Simulation summary

Ba1 F4 Mo1 O1 (space group Pbcm); r2SCAN+U and HSE06; static dielectric constant κ 12.0
SO3 (space group P21/c); r2SCAN and r2SCAN+rVV10; static dielectric constant κ 5.2; vs expt.: SO3 (phase not stated): static permittivity 3.64 (292 K, at 357 MHz)
Al2 Ga1 N3 (space group Cc); r²SCAN; static dielectric constant κ 8.6
Ag1 Mo1 O6 Te1 (space group P$\bar{3}$1c); r2SCAN and HSE06; static dielectric constant κ 13.3
Sr2MgZrS5 (space group Cmc21); r²SCAN; static dielectric constant κ 27.6
eringaite (Ca$_3$Sc$_2$Si$_3$O$_{12}$); r²SCAN; static dielectric constant κ 10.8
Li2BaSiO4 (space group P63cm); r²SCAN; static dielectric constant κ 12.3
F1 Mn1 P1 Sr1 (space group P4/nmm); r2SCAN and HSE06; static dielectric constant κ 12.1
Mo1 O5 P1 (space group Cc); r2SCAN+U and HSE06; static dielectric constant κ 8.6
Al1 Ni1 S7 Sm3 (space group P6$_3$); r2SCAN and HSE06; static dielectric constant κ 14.6
Ag2 Se4 Sn1 Sr1 (space group I222); r2SCAN and r2SCAN+rVV10; static dielectric constant κ 14.5
K1 Nd1 O12 P4 (space group P2$_1$); r²SCAN; static dielectric constant κ 6.5